Calculated properties

* monoclinic ZrO2 [P21/c], Cl on O's site next to La on Zr's site, charge +1, spin 1/2, on the O site with 3 Zr at a mean 2.09 Å, about C1 symmetry, nucleus: Zr with 6 O at 2.04 to 2.23 Å and 1 Cl at 2.60 Å, 4.94 Å from the atom with the most spin: r2SCAN on HSE06 geometries (remark: this charge is never the stable one; the isotropic part lacks core polarization; in a test radical the isotropic part was over 25% off the all-electron value) axial hyperfine parameter b of ⁹¹Zr (defined by A∥ = a + 2b) -3.62 MHz
* HfZrO4 [Pc], Al on Zr's site next to F on O's site, polar orthorhombic phase, Hf and Zr in alternate (001) planes, charge -1, spin 1/2, on the O site with 1 Hf and 2 Zr at a mean 2.11 Å, about C1 symmetry, nucleus: Zr with 6 O at 2.08 to 2.44 Å and 1 F at 2.47 Å, with the most spin: PBEsol on HSE06 geometries (remark: hardly checked against measurements for such a metal; the orbital term is left out, and may be large; the isotropic part lacks core polarization) axial hyperfine parameter b of ⁹¹Zr (defined by A∥ = a + 2b) -11.4 MHz
* monoclinic HfO2, defect pair of a substitutional tungsten impurity at the hafnium site and a substitutional zirconium impurity at the hafnium site, charge +1, spin 1/2, about C1 symmetry, nucleus: Zr with 7 O at 2.04 to 2.29 Å, part of the defect, 3.45 Å from the atom with the most spin: r2SCAN on HSE06 geometries (remark: hardly checked against measurements for such a metal; the isotropic part lacks core polarization; in a test radical the isotropic part was over 25% off the all-electron value) axial hyperfine parameter b of ⁹¹Zr (defined by A∥ = a + 2b) -0.19 MHz
* zircon (ZrSiO4), defect pair of a substitutional nitrogen impurity at the oxygen site and a substitutional yttrium impurity at the zirconium site, charge 0, spin 1, about Cs symmetry, nucleus: Zr with 7 O at 2.06 to 2.30 Å and 1 N at 2.26 Å, 2.26 Å from the atom with the most spin: DD-PBE0 on HSE06 geometries (remark: the isotropic part lacks core polarization) axial hyperfine parameter b of ⁹¹Zr (defined by A∥ = a + 2b) 0.51 MHz
* alpha-quartz SiO2 [P3_221], defect pair of a substitutional zirconium impurity at the silicon site and interstitial copper, charge +2, spin 1/2, about C1 symmetry, nucleus: Zr with 4 O at 1.88 to 2.06 Å, part of the defect, 3.0 Å from the atom with the most spin: PBEsol on HSE06 geometries (remark: hardly checked against measurements for such a metal; the isotropic part lacks core polarization) axial hyperfine parameter b of ⁹¹Zr (defined by A∥ = a + 2b) -0.73 MHz
* α-Al2O3, defect pair of a substitutional lanthanum impurity at the aluminum site and a substitutional zirconium impurity at the aluminum site, charge +2, spin 1/2, about C1 symmetry, nucleus: Zr with 6 O at 2.00 to 2.10 Å, part of the defect, 5.41 Å from the atom with the most spin: DD-PBE0 on HSE06 geometries (remark: the isotropic part lacks core polarization) axial hyperfine parameter b of ⁹¹Zr (defined by A∥ = a + 2b) -0.05 MHz